Calculated properties

When brittle cleavage parallel to the (211) crystallographic plane of cubic AlFe [Pm-3m, #221] (cleavage through an atomic plane whose atoms are split between the two surfaces, Al-terminated on one side and Fe-terminated on the other) is calculated with r2SCAN+rVV10 on r2SCAN geometries (remark: not checked against measurements), the relaxed work of separation W_sep in the 1×1 surface cell (both surfaces combined) is 5.77 J m⁻². We ran r2SCAN+rVV10 on r2SCAN geometries on cleavage through a sheet of Ag on Ir sites in the (111) plane of Ir [Fm-3m] (3.91 Ag per nm² or 1 per 4 primitive cells of the plane, neutral cell, cut between atomic planes 2.22 Å apart) (remark: not checked against measurements) and found that its energy per unit cross-sectional area to cleave into two relaxed surfaces is 5.14 J m⁻². We ran PBEsol on rescaled r2SCAN geometries on cleavage through a sheet of Fe on Rh sites in the (111) plane of Rh [Fm-3m] (4.0 Fe per nm² or 1 per 4 primitive cells of the plane, neutral cell, cut between atomic planes 2.19 Å apart) (remark: not checked against measurements) and found that its energy per unit cross-sectional area to cleave into two relaxed surfaces is 4.91 J m⁻².